Calculated properties

| Compound | System | Method | Remark | Core-level F 1s binding energy (from the vacuum level of the adsorbate-free surface, calibrated to one measured line) [eV] |
|---|---|---|---|---|
| fluorinated m-HfO$_2$($\bar{1}$11) slab with 18.3 F atoms per nm² of surface | F atom (bonded to B; one of 2 alike) of intact adsorbed BF3, coverage 0.76 per nm² | r2SCAN ΔSCF on r2SCAN+rVV10 geometries | its lab check passed, but had no case like this; the surface is metastable, as it has a lower form; a bond of the surface opens | 692.76 |